Simulation summary

formula	space group	system	functional	height above the unrelaxed step edge [Å]	offset from the unrelaxed step edge towards the lower terrace [Å]	shortest Ag-Al distance [Å]
Al	Fm-3m	solute Ag on the (111) surface, unreconstructed, with the B step (close-packed, with a triangular microfacet), on the vicinal (332) surface with terraces 13.1 Å wide, one Ag per 8.5 Å of step, with Ag in place of a top-layer Al atom at the step's foot	PBEsol	-2.05	1.01	2.74